Formula  System  Functional  Remark  Result
wurtzite Al0.75Sc0.25N with P on 8.33% of the anion sites  stress-free, one quasi-random Al36Sc12P4N44 cell, single domain  DFT (PBEsol)  the same calculation in r2SCAN+rVV10 missed its lab check  d33 piezoelectric coefficient 16.0 pm/V; d31 piezoelectric coefficient -5.5 pm/V; d15 piezoelectric coefficient -2.5 pm/V; thin-film piezoelectric coefficient d33,f along c, substrate-clamped 10.57 pm/V
wurtzite ZnO with Mg on 33.3% of the cation sites  stress-free, one quasi-random Zn32Mg16O48 cell, single domain  DFT-LDA  the same calculation in r2SCAN+rVV10 missed its lab check  d33 piezoelectric coefficient 14.7 pm/V; d31 piezoelectric coefficient -6.9 pm/V; d15 piezoelectric coefficient -11.9 pm/V; thin-film piezoelectric coefficient d33,f along c, substrate-clamped 7.02 pm/V
ferroelectric orthorhombic phase of ZrO2 with 12.5% Ce on cation sites, the dopants filling neighbouring cation layers perpendicular to [010] one after another  mechanically free, Zr28Ce4O64 cell, monodomain, long axis as 1, polarization as 3, sign of P taken from the fluorite reference  DFT (PBEsol)  not checked against measurements  d33 piezoelectric coefficient -3.7 pm/V; d31 piezoelectric coefficient -0.8 pm/V; d32 piezoelectric coefficient -2.3 pm/V; d15 piezoelectric coefficient -2.0 pm/V; d24 piezoelectric coefficient 10.9 pm/V; thin-film piezoelectric coefficient d33,f along c, substrate-clamped -4.81 pm/V
wurtzite Al0.75Sc0.25N with oxygen substituted on 12.5% of anion sites and a compensating cation-vacancy concentration of 4.17% of cation sites  single-domain, fully relaxed Al34Sc12N42O6 supercell, one special quasi-random structure  r2SCAN meta-GGA  the same calculation in r2SCAN+rVV10 missed its lab check  d33 piezoelectric coefficient 12.4 pm/V; d31 piezoelectric coefficient -4.5 pm/V; d15 piezoelectric coefficient -2.3 pm/V; thin-film piezoelectric coefficient d33,f along c, substrate-clamped 8.11 pm/V
polar orthorhombic HfO2 (space group Pca2_1) with 6.25% of the cations replaced by Al and 3.12% of the anions replaced by F  stress-free, one Hf30Al2O62F2 SQS, monodomain, 1 = long axis, 3 = polarization direction with fluorite as the nonpolar reference  DFT-LDA  not checked against measurements  d33 piezoelectric coefficient -3.3 pm/V; d31 piezoelectric coefficient -4.1 pm/V; d32 piezoelectric coefficient -0.4 pm/V; d15 piezoelectric coefficient -11.3 pm/V; d24 piezoelectric coefficient 6.9 pm/V; thin-film piezoelectric coefficient d33,f along c, substrate-clamped -4.53 pm/V
Hf0.5Zr0.5O2 in the polar orthorhombic Pca2_1 structure with Y replacing 6.25% and Ce replacing 3.12% of the cations, charge-balanced by vacancies on 1.56% of the O sites  stress-free, one Zr15Hf14Y2CeO63 SQS, monodomain, 1 = long axis, 3 = polarization direction with fluorite as the nonpolar reference  DFT (PBEsol)  not checked against measurements  d33 piezoelectric coefficient -2.2 pm/V; d31 piezoelectric coefficient -1.2 pm/V; d32 piezoelectric coefficient -2.8 pm/V; d15 piezoelectric coefficient -1.6 pm/V; d24 piezoelectric coefficient 9.0 pm/V; thin-film piezoelectric coefficient d33,f along c, substrate-clamped -3.57 pm/V
wurtzite GaN containing 8.33 at.% lutetium relative to total cations  single-domain, fully relaxed Ga44Lu4N48 supercell, one special quasi-random structure  r2SCAN meta-GGA  the same calculation in r2SCAN+rVV10 missed its lab check  d33 piezoelectric coefficient 4.0 pm/V; d31 piezoelectric coefficient -1.9 pm/V; d15 piezoelectric coefficient -3.1 pm/V; thin-film piezoelectric coefficient d33,f along c, substrate-clamped 2.85 pm/V
polar orthorhombic HfO2 (space group Pca2_1) with 3.12% of the cations replaced by V and 1.56% of the anions replaced by N  stress-free, one Hf31VO63N SQS, monodomain, 1 = long axis, 3 = polarization direction with fluorite as the nonpolar reference  DFT (PBEsol)  not checked against measurements  d33 piezoelectric coefficient -2.5 pm/V; d31 piezoelectric coefficient -6.5 pm/V; d32 piezoelectric coefficient -2.7 pm/V; d15 piezoelectric coefficient -6.8 pm/V; d24 piezoelectric coefficient 6.3 pm/V; thin-film piezoelectric coefficient d33,f along c, substrate-clamped -4.83 pm/V